Calculated properties

Calculations on a Zn atom (bonded to 4 O; 3.28 Å from the defect) at an O vacancy holding two H (charge 0; as two H on metals; the missing O was bonded to 1 Ga and 2 Zn; nearest metals Zn at 1.5 Å, Zn at 2.7 Å, Zn at 2.8 Å, Zn at 3.5 Å and Ga at 3.5 Å) in InGaZnO4 in the amorphous phase with HSE06 on r²SCAN geometries (remark: such values missed their lab check; a learned potential made the glass; the structure isn't a minimum in HSE06; includes a lasting rearrangement of the glass; the sign means little, as η is near 1) yield a QCC C_Q for Zn-67 of -25.2 MHz. With r²SCAN, we obtain for a Zn atom (bonded to 5 O at 1.92 to 2.27 Å) in amorphous In-Ga-Zn oxide (In:Ga:Zn = 1:1:4) (defect-free, quenched sample 3) (remark: such values missed their lab check; a learned potential made the glass) a QCC C_Q for Zn-67 of -16.6 MHz and an asymmetry η_Q of the quadrupole coupling tensor of 0.45. Calculations on a Zn atom (bonded to 4 O at 1.95 to 2.26 Å) in amorphous phase of In-Ga-Zn-O with 2:1:1 cation stoichiometry (quenched structure 3, no defects) with LAK on r²SCAN geometries (remark: such values missed their lab check; a learned potential made the glass) yield a QCC C_Q for Zn-67 of 23.2 MHz. With r²SCAN, we obtain for a Zn atom (bonded to 4 O; 3.23 Å from the defect) at interstitial H (charge -1; as a hydroxyl; nearest metals Zn at 2.4 Å, Ga at 2.4 Å, Zn at 2.6 Å, Ga at 2.9 Å and Zn at 3.2 Å) in amorphous phase of In-Ga-Zn-O with 1:3:6 cation stoichiometry (remark: such values missed their lab check; a learned potential made the glass; it may ionize in a larger cell; metals trap two of the electrons, and in HSE06 such forms are almost never as stable as charge +1) a QCC C_Q for Zn-67 of 28.3 MHz and an asymmetry η_Q of the quadrupole coupling tensor of 0.60. With HSE06 on r²SCAN geometries, we obtain for a Zn atom (bonded to 4 O; to 5 O without the defect; 2.25 Å from the defect) at an O vacancy (charge 0; the missing O was bonded to 1 In, 1 Ga and 2 Zn; nearest metals In at 1.5 Å, Zn at 2.2 Å, Zn at 2.3 Å, Ga at 2.7 Å and Zn at 3.5 Å) in amorphous phase of In-Ga-Zn-O with 1:1:2 cation stoichiometry (remark: such values missed their lab check; a learned potential made the glass) a QCC C_Q for Zn-67 of -22.7 MHz. With HSE06 on r²SCAN geometries, we obtain for a Zn atom (bonded to 4 O; 3.74 Å from the defect) at interstitial H (charge -1; as a hydroxyl; nearest metals Zn at 2.3 Å, Zn at 2.5 Å, Zn at 2.6 Å, In at 2.7 Å and Zn at 3.0 Å) in In-Zn-O in the amorphous phase (In:Zn at. ratio 1:3) (remark: such values missed their lab check; a learned potential made the glass; it may ionize in a larger cell; metals trap two of the electrons, and in HSE06 such forms are almost never as stable as charge +1) a QCC C_Q for Zn-67 of -19.4 MHz. Calculations on a Zn atom (bonded to 5 O; 3.41 Å from the defect) at an O vacancy (charge 0; the missing O was bonded to 2 In and 1 Ga; nearest metals Ga at 1.4 Å, In at 1.8 Å, In at 2.3 Å, Zn at 2.7 Å and Zn at 3.4 Å) in amorphous In-Ga-Zn oxide (In:Ga:Zn = 4:2:3) with LAK on r²SCAN geometries (remark: such values missed their lab check; a learned potential made the glass) yield a QCC C_Q for Zn-67 of 19.6 MHz. Calculations on a Zn atom (bonded to 4 O; 3.27 Å from the defect) at interstitial H (charge +1; as a hydroxyl; nearest metals Zn at 2.5 Å, Zn at 2.7 Å, Zn at 2.8 Å, Ga at 2.8 Å and Ga at 3.1 Å) in Ga-Zn-O in the amorphous phase (Ga:Zn at. ratio 1:2) with HSE06 on r²SCAN geometries (remark: such values missed their lab check; a learned potential made the glass; includes a lasting rearrangement of the glass) yield a QCC C_Q for Zn-67 of 23.6 MHz. Calculations on a Zn atom (bonded to 4 O; 3.77 Å from the defect) at an O vacancy holding one H (charge -1; as H on metal; the missing O was bonded to 1 In and 2 Zn; nearest metals Zn at 1.8 Å, Zn at 2.0 Å, In at 2.2 Å, In at 3.2 Å and Zn at 3.3 Å) in In-Zn-O in the amorphous phase (In:Zn at. ratio 1:2) with r²SCAN (remark: such values missed their lab check; a learned potential made the glass; it may ionize in a larger cell; metals trap two of the electrons, and in HSE06 such forms are almost never as stable as charge +1) yield a QCC C_Q for Zn-67 of 18.2 MHz and an asymmetry η_Q of the quadrupole coupling tensor of 0.61. Calculations on a Zn atom (bonded to 5 O; to 4 O without the defect; 2.44 Å from the defect) at interstitial H (charge -1; as a hydroxyl; nearest metals Ga at 2.4 Å, Zn at 2.4 Å, Ga at 2.7 Å, Ga at 2.8 Å and Ga at 2.8 Å) in Ga-Zn-O in the amorphous phase (Ga:Zn at. ratio 1:1) with LAK on r²SCAN geometries (remark: such values missed their lab check; a learned potential made the glass; metals trap two of the electrons, and in HSE06 such forms are almost never as stable as charge +1; includes a lasting rearrangement of the glass) yield a QCC C_Q for Zn-67 of 22.6 MHz. Calculations on a Zn atom (bonded to 3 O; to 4 O without the defect; 1.75 Å from the defect) at an O vacancy (charge 0; the missing O was bonded to 2 In and 1 Zn; nearest metals In at 1.7 Å, Zn at 1.7 Å, In at 1.8 Å, Zn at 3.4 Å and Zn at 3.5 Å) in amorphous In-Zn oxide (In:Zn = 1:1) with r²SCAN (remark: such values missed their lab check; a learned potential made the glass) yield a QCC C_Q for Zn-67 of 31.9 MHz and an asymmetry η_Q of the quadrupole coupling tensor of 0.06. Calculations on a Zn atom (bonded to 4 O; 3.82 Å from the defect) at an O vacancy (charge 0; the missing O was bonded to 3 In; nearest metals In at 1.8 Å, In at 1.9 Å, In at 2.3 Å, Zn at 3.1 Å and Zn at 3.2 Å) in In-Zn-O in the amorphous phase (In:Zn at. ratio 1:5) with LAK on r²SCAN geometries (remark: such values missed their lab check; a learned potential made the glass) yield a QCC C_Q for Zn-67 of 24.3 MHz. With LAK on r²SCAN geometries, we obtain for a Zn atom (bonded to 4 O at 1.96 to 2.03 Å) in amorphous phase of In-Ga-Zn-O with 1:3:2 cation stoichiometry (quenched structure 4, no defects) (remark: such values missed their lab check; a learned potential made the glass) a QCC C_Q for Zn-67 of 18.2 MHz. Calculations on a Zn atom (bonded to 5 O; 3.49 Å from the defect) at interstitial H (charge +1; as a hydroxyl; nearest metals Zn at 2.3 Å, In at 2.6 Å, In at 2.7 Å, In at 2.8 Å and In at 2.9 Å) in amorphous phase of In-Ga-Zn-O with 5:1:3 cation stoichiometry with HSE06 on r²SCAN geometries (remark: such values missed their lab check; a learned potential made the glass) yield a QCC C_Q for Zn-67 of -10.9 MHz.